DFT results

compound	space group	system	functional	remark	result
reaction CoCl2* + H* → CoCl* + HCl* on Si-terminated CoSi2(111) precovered with 10.8 H per nm²	-	1.12 nm² cell	optB88-vdW//rev-vdW-DF2	this method puts whole depositions too far uphill	reaction energy (each species adsorbed separately) 0.95 eV
the reaction SiH3N(CH3)2* → SiH2N(CH3)2* + H* on Si-terminated MnP-type RhSi(011) (axes b < a < c) precovered with 10.1 F per nm²	-	1.58 nm² cell	RPBE//rev-vdW-DF2	the layer has a lower arrangement that the search missed; the surface itself rearranges; counts from the reactant's rearranged layer; may include a further rebuilding of the surface; it binds differently on the clean surface	energy of the transition state less that on the clean surface, both relative to the gas 0.90 eV
gallium monoarsenide	F-43m	ordered alloy with Te substituting for 1 of 8 As atoms, neutral Ga8As7Te cell of symmetry F-43m, in tension along [111], other stresses relaxed	PBEsol	-	true tensile stress (at 1% tensile strain) 0.47 GPa; true tensile stress (at 2.5% tensile strain) 1.77 GPa; true tensile stress (at 5% tensile strain) 3.96 GPa; true tensile stress (at 7.5% tensile strain) 6.10 GPa; true tensile stress (at 10% tensile strain) 7.95 GPa; true tensile stress (at 12.5% tensile strain) 9.33 GPa
zinc blende Al0.75Sc0.25N with Ca on 8.33% of the cation sites and Hf on 8.33% of the cation sites	-	stress-free, one quasi-random Al28Sc12Hf4Ca4N48 cell	PBEsol	not checked against measurements	lattice constant a 4.606 Å
reaction of GeCl2(OCH3)2 with CH3OH to form GeCl(OCH3)3 and HCl in the gas phase	-	-	ωB97M-V//ωB97X-D3(BJ)	-	reaction enthalpy at 298 K 23.0 kJ/mol; Gibbs energy of reaction at 100 °C and 1 bar 29.5 kJ/mol; Gibbs energy of reaction at 200 °C and 1 bar 31.7 kJ/mol; Gibbs energy of reaction at 300 °C and 1 bar 33.9 kJ/mol; Gibbs energy of reaction at 400 °C and 1 bar 36.0 kJ/mol
amorphous In-Ga oxide (In:Ga = 3:1)	-	In atom (bonded to 6 O; 2.00 Å from the defect) at an O vacancy (charge +2; the missing O was bonded to 3 In and 1 Ga; nearest metals In at 2.0 Å, In at 2.0 Å, Ga at 2.2 Å, In at 2.6 Å and Ga at 3.7 Å)	LAK on r2SCAN geometries	such values missed their lab check, which had only other elements; a learned potential made the glass	quadrupole coupling C_Q of ¹¹⁵In -183 MHz
H2O on Al/Co-terminated CoAl(110) with 13.2 preadsorbed O atoms/nm²	-	0.91 nm² cell	rev-vdW-DF2	the surface itself rearranges; the layer rearranges into a higher form than its reference, and a lower one may exist; may include a further rebuilding of the surface	shortest bond from adsorbate O to surface Al 1.89 Å; O-H bond length within the adsorbate 1.02 Å
Si(100)-2×1 with the dangling bond of every dimer atom saturated by one F	-	etch step (*Si)SiF3 + Br2(g) → *SiBr + SiBrF3(g) (Br2 breaking the last Si-Si back bond; once the site has reacted with 2 F2), 1.18 nm² cell	rev-vdW-DF2//r2SCAN+rVV10	not checked against measurements	adsorption energy before reaction (negative if bound) -0.24 eV